First-principles data

O vacancy near the interface of SiO2-on-Si(001) (structure model 2), 1.4 Å into the Si from interface 1, total charge 0, reaction: Si-Si + HF → Si-F + H-Si / r2SCAN + transition-state theory with a kT/h prefactor (remark: one path at one site in one model; may include a change elsewhere in the stack; not checked against measurements) / log₁₀ of the forward reaction rate (s⁻¹) including zero-point energy at 125 °C: -3.6 / log₁₀ of the forward reaction rate (s⁻¹) including zero-point energy at 400 °C: 3.4 / base-10 logarithm of the reverse rate constant (s⁻¹) including zero-point energy at 125 °C: -10.2 / base-10 logarithm of the reverse rate constant (s⁻¹) including zero-point energy at 400 °C: -0.5
gas-phase electron-impact dissociative ionization e + TaOBr → TaBr⁺ + O + 2e / PBE0-D3(BJ)//ωB97X-D3(BJ) (remark: not checked against measurements; a ground state's spin is unsure) / thermochemical threshold at 0 K: 15.18 eV
amorphous gallium zinc oxide with an atomic Ga:Zn ratio of 1:5, O atom (bonded to 4 Zn; 3.88 Å from the defect) at interstitial H (charge -1; as a hydroxyl; nearest metals Zn at 2.4 Å, Zn at 2.4 Å, Zn at 2.4 Å, Ga at 2.9 Å and Zn at 2.9 Å) / r2SCAN (remark: not checked against measurements; a learned potential made the glass; metals trap two of the electrons, and in HSE06 such forms are almost never as stable as charge +1; without the cell's charged background, about 0.2 eV higher per unit of positive charge; with the core hole its sign may differ) / initial-state O 1s core-level binding energy shift relative to the O average in the defect-free film: 0.15 eV / initial-state O 1s core-level binding energy shift relative to the same atom in the defect-free structure: 0.10 eV
isolated Cu adatom at an W-alloyed close-packed step edge on Cu(100) (W in alternate edge sites) / r2SCAN+rVV10 (remark: the added element's arrangement is assumed) / step-foot site energy referenced to the terrace: -0.565 eV
aqueous conversion of [Ge(C2H5O2)(OH)3] (tetrahedral, singlet, ligand bound by 1 alcohol O, protonated at alcohol O) to [Ge(C2H4O2)(OH)2] (tetrahedral, singlet, ligand bound by 2 alcohol O), balanced by liquid water; ligand, in any protonation state: ethylene glycol / r2SCAN-D4/SMD//B3LYP-D4 with no outer waters (remark: not checked against measurements) / standard Gibbs energy change (ΔG°, 25 °C): 10.1 kJ/mol
VC (Fm-3m, cubic), H at a vacancy trap on the V sublattice, H next to 5 V, host C displaced off the lattice sites / r2SCAN (remark: run without spin, though r2SCAN would give the crystal moments) / minimum H-V distance: 2.01 angstrom / off-centre distance of hydrogen from the closest ideal carbon site (vacated): 0.18 angstrom / distance from H to the nearest V vacancy: 2.3 angstrom
coherently strained Al film on a WS2 monolayer, 2 monolayers / r2SCAN+rVV10 / E_vac − EF: 4.44 eV / shortest bond from the contact layer to a substrate S atom: 2.55 angstrom / Bader partial charge per atom in the first layer: 0.23 e / magnitude of the Hirshfeld spin moment per top-layer atom: 0.00 Bohr magnetons
interstitial H near the interface of Si3N4 on Si(001), 2.1 Å into the Si from interface 1, bonded to 1 Si at charge +1, bonded to 1 Si at charge -1 / r2SCAN (remark: one site in one model; its depth differs with its charge; the same calculation in HSE06 missed its lab check) / spacing of the (q/q−1) and (q+1/q) charge transition levels, U_eff = ε(q/q−1) − ε(q+1/q), at q = 0: 0.73 eV
Si(100)-(2×1) with each dimer carrying NH2 on one atom and H on the other, NH2 always on the same side of the row, reaction N-H* + InMe3 → N-InMe2* + CH4 (first ligand exchange), 1.18 nm² cell / ωB97M-V//r2SCAN+rVV10 (remark: not checked against measurements) / pre-reaction adsorption energy, negative when bound: -1.00 eV / E(separated products) − E(separated reactants): -1.41 eV / E_rxn with the gaseous product still adsorbed, relative to the separated reactants: -1.59 eV / E_des (product): 0.18 eV
neutral Mo atom interacting with a neutral Pb atom in vacuum, lowest electronic state found / scalar-relativistic r2SCAN / highest occupied one-electron energy level at an internuclear separation of 0.4 Å: -3.27 eV / highest occupied one-electron energy level at an internuclear separation of 0.45 Å: -2.97 eV / highest occupied one-electron energy level at an internuclear separation of 0.5 Å: -4.02 eV / highest occupied one-electron energy level at an internuclear separation of 0.6 Å: -5.02 eV / highest occupied one-electron energy level at an internuclear separation of 0.7 Å: -4.80 eV / highest occupied one-electron energy level at an internuclear separation of 0.8 Å: -4.63 eV
a single Ag adatom on Ru(0001), with a full layer of H in fcc hollows / RPBE (remark: the same calculation in r2SCAN+rVV10 missed its lab check on metal adatoms) / E_ads (vs. isolated atom, negative = bound): -1.113 eV
amorphous mixed oxide of indium, gallium and zinc in the atomic proportions 2:3:1, O atom (neighbours Ga at 1.82 Å (which has 4 O), In at 2.10 Å (6 O), In at 2.17 Å (3 O); 2.78 Å from the defect) at an O vacancy holding one H (charge 0; as H on metal; the missing O was bonded to 2 Ga and 1 Zn; nearest metals Zn at 2.1 Å, In at 2.1 Å, In at 2.5 Å, Ga at 3.2 Å and Ga at 3.6 Å) / LAK on r2SCAN geometries (remark: not checked against measurements; a learned potential made the glass; this form is never the stable one in HSE06) / ¹⁷O a_iso: -66.8 MHz / ¹⁷O hyperfine tensor eigenvalue closest to zero: -57.0 MHz / intermediate-magnitude ¹⁷O A-tensor principal component: -57.2 MHz / ¹⁷O hyperfine principal value (largest in magnitude): -86.2 MHz
bare Mo(110) vs. amorphous Si3N4 (4.3 nm⁻² NH2, 4.3 nm⁻² NH), initial uptake of tricarbonyl(cycloheptatriene)molybdenum after the inhibitor ethanol (100 Pa; a layer with a one-molecule gap in each cell wherever it stays), precursor at 10 Pa / transition-state theory on r2SCAN+rVV10 (no better than guessing on published processes) (remark: this method missed its lab check on sticking probabilities; first steps on ideal surfaces, not a film's selectivity; one patch of a glass that a learned potential made; the slab has a lower form; this approach missed its lab check on selectivity; uptake on Mo(110) is rough; uptake on Si3N4 is rough) / log10 uptake rate on Mo(110) minus log10 uptake rate on Si3N4 at 150 °C: -0.1 / log10 uptake rate on Mo(110) minus log10 uptake rate on Si3N4 at 250 °C: -0.5 / log10 uptake rate on Mo(110) minus log10 uptake rate on Si3N4 at 350 °C: -0.8
formation of CH3* and SiH2* from SiH2CH3* on (10-11)-oriented hexagonal MoSi2 with a terminating Si layer / optB88-vdW//rev-vdW-DF2 (remark: the same calculation in rev-vdW-DF2 missed its lab check; the barrier may be far too high, as the path may not begin at the reactant's lowest pose) / ETS − EIS, with the adsorbed reactant as initial state: 0.87 eV
gas-phase reaction TiCp(OMe)3 + H2 → TiCpH(OMe)2 + MeOH / PBE0-D3(BJ) / magnitude of the imaginary frequency at the transition state: 1052 cm-1 / H···H separation in the TS geometry for the bond undergoing cleavage: 1.047 angstrom / breaking Ti-O bond length in the transition state: 2.075 angstrom / length of the incipient O-H bond at the first-order saddle point: 1.174 angstrom / length of the incipient Ti-H bond at the first-order saddle point: 1.934 angstrom
bare TiN(100) surface versus an amorphous SiO2 surface with 4.1 OH per nm², initial uptake of RuO4 after the inhibitor pivalic acid (100 Pa; a full layer wherever it stays), precursor at 10 Pa / transition-state theory on r2SCAN+rVV10 (no better than guessing on published processes) (remark: this method missed its lab check on sticking probabilities; first steps on ideal surfaces, not a film's selectivity; one patch of a glass that a learned potential made; the slab has a lower form; this approach missed its lab check on selectivity; uptake on TiN(100) is rough) / log10 of the uptake rate ratio, TiN(100) versus SiO2, 250 °C: 5.7
the gas-phase ion-pair formation e⁻ + ReO3Br → ReO2Br⁺ + O⁻ + e⁻ / ωB97M-V//ωB97X-D3(BJ) (remark: not checked against measurements) / thermochemical threshold at 0 K: 13.98 eV
an O vacancy near the interface of amorphous Al2O3 on amorphous InGa3Zn2O8, 5.1 Å into the amorphous Al2O3 from interface 2, total charge 0, reaction: the O vacancy + H2 → 2 H on its cations / r2SCAN + transition-state theory with a kT/h prefactor (remark: one path at one site in one model; not checked against measurements) / base-10 logarithm of the reverse rate constant (s⁻¹) including zero-point energy at 125 °C: -7.6 / base-10 logarithm of the reverse rate constant (s⁻¹) including zero-point energy at 400 °C: 1.0
N_O defect in a-In-Ga-Zn-O with a cation ratio of In:Ga:Zn = 10:1:1 / DD-PBE0 (remark: a learned potential made the glass; not checked against measurements, and a related check on crystals missed; a single hole may be bound too weakly) / standard deviation over sites of the effective correlation energy U: 0.56 eV
4H-SiC, hydrogen at an interstitial site paired with nitrogen at an interstitial site, 4H polytype, charge 0, on the C site with 4 Si at 1.88 to 1.90 Å / r2SCAN (remark: such values missed their lab check) / ΔEB(C 1s) w.r.t. perfect bulk (initial-state approx., 1 atom, 0.8 Å from defect center): 0.36 eV / average change in carbon 1s binding energy from its perfect-crystal value for 2 atoms 2.5 Å from the defect center (initial-state approximation): 0.05 eV / average change in carbon 1s binding energy from its perfect-crystal value for 2 atoms 3.0 Å from the defect center (initial-state approximation): -0.17 eV / initial-state C 1s core-level binding-energy shift relative to the perfect crystal (single atom 3.1 Å from the defect center, lower value of the 2 inequivalent sites at that distance): -0.37 eV / C 1s BE(defective) − BE(pristine), initial state only, single atom, higher-valued of 2 kinds of site at 3.1 Å from the defect centre: 0.20 eV / ΔEB(C 1s) w.r.t. perfect bulk (initial-state approx., 1 atom, 3.6 Å from defect center): -0.19 eV
amorphous mixed oxide of indium, gallium and zinc in the atomic proportions 3:2:1, In atom (neighbours O at 2.11, 2.14, 2.15, 2.16 and 2.18 Å; nearest metal Zn at 3.08 Å; 2.1 Å from the defect) at an O vacancy (charge +1; the missing O was bonded to 2 In and 1 Ga; nearest metals In at 1.8 Å, In at 2.1 Å, Ga at 2.3 Å, In at 3.0 Å and Ga at 3.4 Å) / r2SCAN (remark: not checked against measurements; a learned potential made the glass; it may ionize in a larger cell; this method's Ga and In couplings were 30 to 70% too small in two measured radicals; the isotropic part lacks core polarization; this form is never the stable one in HSE06) / isotropic hyperfine parameter a for In-115: 247 MHz / ¹¹⁵In HFCC (smallest-magnitude principal component): 231 MHz / intermediate-magnitude principal value of the ¹¹⁵In hyperfine tensor: 234 MHz / ¹¹⁵In hyperfine interaction along the principal axis of strongest coupling: 275 MHz
reaction NbCp(CO)4* → Nb(cyclo[CCHCHCHCH])(CO)4* + H* on Si-terminated NbSi2(10-12) / r2SCAN+rVV10//rev-vdW-DF2 (remark: the same calculation in rev-vdW-DF2 missed its lab check; the surface itself rearranges; the barrier may be far too high, as the path may not begin at the reactant's lowest pose; only an estimate, as no saddle converged) / ETS − EIS, with the adsorbed reactant as initial state: 0.93 eV / transition-state energy referenced to the vapour-phase reactant: -0.81 eV
ferroelectric orthorhombic HfO2, fluorine atom occupying an oxygen lattice site paired with hydrogen at an interstitial site, in its lowest form at each charge / r2SCAN (remark: not checked against measurements) / minimum principal component of the elastic dipole tensor for q = 0 (positive = expansive): -1.2 eV / intermediate eigenvalue of the elastic dipole tensor in charge state 0 (positive for lattice expansion): 4.3 eV / maximum eigenvalue of the elastic dipole tensor Pij for q = 0 (positive = expansive): 8.6 eV
a-Zr2Si, melt-quenched / LDA on PBEsol geometries (remark: a learned potential made the glass) / DOS at the Fermi level: 0.82 states/(eV atom) / energy above the I4/mcm crystal: 0.281 eV/atom
neutral B atom interacting with a neutral Rh atom in vacuum, lowest electronic state found, relative to the separate atoms / scalar-relativistic CCSD(T) (remark: not checked against measurements) / energy relative to the separated atoms at R = 0.4 Å: 884.6 eV / energy relative to the separated atoms at R = 0.45 Å: 637.8 eV / energy relative to the separated atoms at R = 0.5 Å: 471.8 eV / energy relative to the separated atoms at R = 0.6 Å: 270.7 eV / energy relative to the separated atoms at R = 0.7 Å: 158.1 eV / energy relative to the separated atoms at R = 0.8 Å: 90.48 eV
interstitial H near the interface of Al2O3 on GaN(0001), 0.8 Å into the GaN from interface 2, the N face, (000-1), of GaN against Al2O3, bonded to 1 N at charge +1, bonded to 3 Al at charge -1 / HISS (remark: one site in one model; the H stays a proton, with its electrons on the stack's own atoms; its depth differs with its charge; the same calculation in HSE06 missed its lab check) / spacing of the (q/q−1) and (q+1/q) charge transition levels, U_eff = ε(q/q−1) − ε(q+1/q), at q = 0: -3.38 eV
wurtzite AlN, magnesium atom occupying an aluminum lattice site, in its lowest form at each charge / DD-r2SCAN (remark: not checked against measurements) / relaxation volume in charge state 0: 5.4 Å³ / slope of the defect formation energy versus biaxial strain in the (001) plane (tensile positive) for charge state 0: -182 meV/% / strain coefficient of the formation energy for uniaxial stress along [100], tension positive, charge state q = 0: -65 meV/%
wurtzite ZnO, boron atom occupying a zinc lattice site, charge +1 / PBEsol / on-site spring constant k_min of boron in the most compliant direction: 20.6 eV/Å² / on-site force constant of B along the intermediate principal axis: 20.6 eV/Å² / largest eigenvalue of the on-site force-constant matrix of B: 20.8 eV/Å²
aqueous oxidation of the Ge-Ge bond of GeH2(GeH3)-GeH3 (a cluster model of germanium) by peracetic acid with HF, 3 further explicit waters, etchant at 1 mol/L, its parts already together, one-step oxidation / ωB97M-V/SMD//B3LYP-D4 (remark: this method missed its lab check; probably too high, as this functional overestimates saddles with a long O-O bond) / Gibbs energy of the transition state relative to the separated reactants (2 Ge-O bonds form, Ge-Ge breaks, O-O breaks and H transfer, 25 °C): 154.8 kJ/mol
PH3/H/Si0.5Ge0.5(100)-(2×1) with 1 ML H, i.e. one H per surface dimer atom, coverage 0.82 per nm², intact / r2SCAN+rVV10 (remark: one random arrangement of the alloy) / E_def,surf: 0.01 eV / energy cost of distorting the adsorbate from its free geometry to its adsorbed geometry: 0.00 eV / interaction energy between the deformed adsorbate and the deformed surface: -0.24 eV / nonlocal dispersion contribution to the adsorption energy: -0.15 eV / change in zero-point vibrational energy on adsorption: 0.04 eV / maximum harmonic frequency of the adsorbate: 2406 cm-1
Nb (Im-3m, cubic), cleavage fracture on (110) planes, cut between atomic planes 2.34 Å apart / r2SCAN / traction at a rigid opening displacement of 1.4 Å: 18.8 GPa / traction at a rigid opening displacement of 1.9 Å: 11.9 GPa / traction at a rigid opening displacement of 2.6 Å: 5.32 GPa / traction at a rigid opening displacement of 3.6 Å: 1.50 GPa
pristine NiSi(010) in the Pnma setting with b as the smallest lattice parameter, C atom (in C8H13Pt; bonded to 3 H and Pt; C-Pt 2.07 Å) of reacted Pt(MeCp)Me3 (split into C8H13Pt (on Si) and CH3 (on Si)), coverage 0.89 per nm² / r2SCAN+rVV10 (remark: the thin slab distorts; the surface is metastable, as it has a lower form; other products may be lower) / bond distance R(C–H): 1.09 angstrom / vertical position with respect to the top non-H surface atom prior to adsorption: 2.9 angstrom